At the r2SCAN level, an O atom (bonded to 2 In and 1 Ga; 2.99 Å from the defect) at an O vacancy holding one H (charge -1; as H on metal; the missing O was bonded to 2 In and 1 Ga; nearest metals Ga at 1.8 Å, In at 2.2 Å, In at 2.5 Å, Ga at 3.2 Å and In at 3.5 Å) in amorphous InGaZnO4 of low density (5.24 g/cm³) (remark: not checked against measurements; a learned potential made the glass; metals trap two of the electrons, and in HSE06 such forms are almost never as stable as charge +1; includes a lasting rearrangement of the glass; without the cell's charged background, about 0.2 eV higher per unit of positive charge; with the core hole its sign may differ) shows an initial-state O 1s core-level binding energy shift relative to the O average in the defect-free film of -0.44 eV and an O 1s binding energy shift in the initial-state approximation, relative to the same atom without the defect of -0.03 eV.